Calculated properties

[r²SCAN+rVV10//rev-vdW-DF2] Al(acac) adsorbed on Mo(110), acac: acetylacetonate (remark: the same calculation in rev-vdW-DF2 missed its lab check): ΔE_form (ref. Al(s), CH4(g), H2O(g), H2(g)) = 1.88 eV
[RPBE//rev-vdW-DF2] cyclo[CH2CHCHCHCHCH] surface species on ruthenium (10-11) (remark: the same calculation in rev-vdW-DF2 missed its lab check): formation energy w.r.t. CH4(g) + H2(g) = 6.25 eV
[hybrid DFT (HSE06)] interstitial O in amorphous InGaZnO4 of low density (5.53 g/cm³), at a site where it rests at charge 0 as a peroxide ion, with O bonded to Zn at 1.96 Å, In at 2.13 Å, and O bonded to In at 2.18 Å, In at 2.24 Å, In at 2.33 Å, Fermi level at the conduction band minimum, against ½O2 (remark: a learned potential made the glass; not checked against measurements, and a related check on crystals missed; a single hole may be bound too weakly; one site in one model; includes a lasting rearrangement of the glass): E_f (q = -1) = 0.56 eV
[optB88-vdW//rev-vdW-DF2] Rh(C2H4)2Cp adsorbed on Rh(111) precovered with 3.8 NH per nm², 1.57 nm² of surface per periodic cell (remark: the same calculation in rev-vdW-DF2 missed its lab check on clean surfaces): formation energy (against Rh(C2H4)2Cp(g)) = -0.93 eV, change in adsorption energy relative to the clean surface (positive = weaker binding) = 0.45 eV